Calculated properties

r2SCAN on r2SCAN+rVV10 geometries predicts that a surface Mo atom (bonded to 10 Mo, and to 2 C and Mg of the adsorbate; 0.2 Å above the adsorbate-free surface's top heavy atom; one of 2 alike) beside intact adsorbed MgCp2 on bare Mo(110) (coverage 0.89 per nm²) (remark: partly dissociated, with a bond stretched by over 18%) has a Bader charge on Mo in the ground state of 0.16 e and a QTAIM charge of Mo in the presence of the core hole, including the hole's charge of -0.30 e.
r2SCAN+rVV10 on rescaled rev-vdW-DF2 geometries predicts that a single Hf-for-Si substitution in the terminating Si plane of NbSi2(10-12) (remark: the same calculation in rev-vdW-DF2 missed its lab check on pure metals) has a formation energy of substitutional Hf on the Si site (referenced to the elemental solids) of 1.32 eV and a seg. energy (ref. like site at depth 4.1 Å, negative favors this site) of -0.17 eV.